Simulation summary

crystal & space group & case & functional & remark & result & expt. \\
\hline
GaInZnO4 & R3m & magnesium-for-gallium substitution & DD-RSH-CAM & a lower state may be missing; the carriers may be the host's own; a charge may not be stable; the host's gap may be too wide; this method missed its lab check & (+1/0) charge transition level above the VBM 1.31 eV; (+1/0) charge transition level below the CBM 3.16 eV & - \\
Al7BN8 & Cm & Y on B's site, an ordered alloy & DD-RSH-CAM & the carriers may be the host's own & (+1/0) charge transition level above the VBM 0.28 eV; (+1/0) charge transition level below the CBM 5.63 eV & - \\
Si-I & - & substitutional rhodium, most stable configuration of each charge state & HSE06 & - & (+1/0) charge transition level above the VBM 0.59 eV; pressure coefficient of the (+1/0) charge transition level with respect to the valence band edge -3 meV/GPa; d[E_C − ε(+1/0)]/dP -14 meV/GPa & Si (Fd-3m): defect level below the conduction band 0.57 eV (for Rh, donor, substitutional) \\
HfSiO4 & I41/amd & P on Si's site next to a vacancy of O, in its lowest form at each charge & r2SCAN & not checked against measurements & (+1/−1) charge transition level above the VBM 4.89 eV; pressure coefficient of the (+1/-1) charge transition level with respect to the valence band edge 16 meV/GPa; d[E_C − ε(+1/-1)]/dP 8 meV/GPa & - \\
monoclinic HfO2 & P21/c & F on O's site, on the O site with 3 Hf neighbours at a mean 2.08 Å, net spin 1 μB at charge 0 and 0 μB at charge -1 & HSE06 & - & (0/−1) charge transition level above the VBM 5.66 eV; (0/−1) charge transition level below the CBM 0.06 eV & - \\
trigonal Te & - & hydrogen in an interstitial position & DD-RSH-CAM & an unsure finite-size correction; spin-orbit coupling matters here, and is left out; a charge may not be stable; this method missed its lab check & (+1/−1) charge transition level above the VBM 0.42 eV; (+1/−1) charge transition level below the CBM 0.02 eV & - \\
Mg on B's site in free-standing monolayer h-BN & - & - & HSE06 & a charge is only barely stable; such values missed their lab check & (+1/0) charge transition level above the VBM 0.00 eV; ε(+1/0) vs. vacuum -6.57 eV & - \\
4H-SiC & P63mc & fluorine in an interstitial position adjacent to a chlorine-for-carbon substitution, most stable configuration of each charge state & HSE06 & its two charges lie on unlike sites or axes; not checked against measurements & (+2/+1) charge transition level above the VBM 2.25 eV; pressure coefficient of the (+2/+1) charge transition level with respect to the valence band edge 9 meV/GPa; d[E_C − ε(+2/+1)]/dP -7 meV/GPa & - \\
sinoite (Si2ON2) & - & carbon-for-nitrogen substitution & G0W0 from r2SCAN + r2SCAN relaxation energies & the host's gap may be too narrow; not converged with the cell's size; not checked against measurements & (0/−1) charge transition level above the VBM 3.30 eV & - \\
2H-AlN & - & cadmium-for-aluminum substitution & HSE06 & the host's gap may be too narrow; not checked against measurements & (+1/0) charge transition level above the VBM 0.37 eV; (+1/0) charge transition level below the CBM 5.22 eV; (0/−1) charge transition level above the VBM 0.98 eV; (0/−1) charge transition level below the CBM 4.62 eV & - \\
Hf on Mo's site beside a vacancy of Se in free-standing monolayer 2H-MoSe2 & - & - & rev-vdW-DF2 & such values missed their lab check & (+1/0) charge transition level above the VBM -0.21 eV; (+1/0) charge transition level below the CBM 1.71 eV; ε(+1/0) vs. vacuum -5.75 eV; (0/−1) charge transition level above the VBM 0.50 eV; (0/−1) charge transition level below the CBM 0.99 eV; ε(0/-1) vs. vacuum -5.03 eV & - \\
zinc-blende BP & F-43m & molybdenum in an interstitial position & G0W0 from r2SCAN + r2SCAN relaxation energies & a lower state may be missing; less sure for a partly filled d or f shell; a charge may not be stable; an unsure finite-size correction; not converged with the cell's size; not checked against measurements & (+2/+1) charge transition level above the VBM 0.16 eV & - \\